Calculated properties

Q: What does DFT (r2SCAN) give for orthorhombic LuPt$_2$Th (Amm2, orthorhombic)?
A: The states at Fermi level with spin-orbit coupling is 0.70 per eV per atom.

Q: What does DFT (r2SCAN) give for tetragonal FeNi$_5$Pt$_2$ (I4/mmm, tetragonal)?
A: The states at Fermi level with spin-orbit coupling is 0.83 per eV per atom and the cohesive energy with spin-orbit coupling is 4.81 eV/atom.